DFT results

PET-OMat-S (machine-learned potential) gives InAl₃N₂P₂ (P3m1) a polycrystalline shear modulus in the Voigt-Reuss-Hill approximation of 45.54 GPa, a Young's modulus (Voigt–Reuss–Hill average) of 117.9 GPa, a c11 of 139.3 GPa, a c12 of 52.07 GPa, a c13 of 69.11 GPa and a c33 of 231.1 GPa.
PET-OMat-S (machine-learned potential) predicts that the Cu-Co-Al compound CuCo₂Al₃ (I4/mmm) has a polycrystalline shear modulus in the Voigt-Reuss-Hill approximation of 73.50 GPa, a Young's modulus (Voigt–Reuss–Hill average) of 189.9 GPa, a c11 of 281.4 GPa, a c12 of 51.86 GPa, a c13 of 125.0 GPa and a c33 of 200.6 GPa.
PET-MAD-S 1.6 (machine-learned potential) gives RaMgBiH (radium magnesium bismuth hydride) (P3m1) a polycrystalline shear modulus in the Voigt-Reuss-Hill approximation of 14.83 GPa, a Young's modulus (Voigt–Reuss–Hill average) of 38.95 GPa, a c11 of 61.44 GPa, a c12 of 24.86 GPa, a c13 of 25.05 GPa and a c33 of 43.58 GPa.
PET-OMat-S (machine-learned potential) gives YInPb2O7 (Imma) a polycrystalline shear modulus in the Voigt-Reuss-Hill approximation of 54.54 GPa, a Young's modulus (Voigt–Reuss–Hill average) of 143.9 GPa, a VRH Poisson's ratio of 0.319, a speed of sound (longitudinal, polycrystalline) of 5.106 km/s, a v_t (polycrystal) of 2.632 km/s and a Debye temperature (elastic) of 364.1 K.